Computed values

Calculations on Co1 Cr2 Ni5 [I4/mmm] with MEAM (force field) yield a K$_{0}$ of 199 GPa.
Calculations on Cu2Al2S2TeSe [Pm] with PET-MAD-S 1.6 (machine-learned potential) yield a K$_{0}$ of 65 GPa.
With rVV10, we obtain for Nb1 S8 Zr3 [R$\bar{3}$m] a K$_{0}$ of 40 GPa.
With SevenNet-0+D3(BJ) (machine-learned potential), we obtain for Bi4 Sb2 Se1 Te8 [Cm] a K$_{0}$ of 40 GPa.
Calculations on Pb5 S2 Se4 Sn1 [P2/m] with PET-OMat-S (machine-learned potential) yield a K$_{0}$ of 48 GPa.
With PET-OMAD-S (machine-learned potential), we obtain for Ba2 Cd1 P2 [Cmc2$_{1}$] a K$_{0}$ of 40 GPa.
Calculations on C3 In2 N3 Ti8 [P$\bar{3}$m1] with GGA-PBEsol yield a K$_{0}$ of 190 GPa.
Calculations on Ga2 Pt2 Zn1 [P4/mbm] with PET-OMat-S (machine-learned potential) yield a K$_{0}$ of 133 GPa.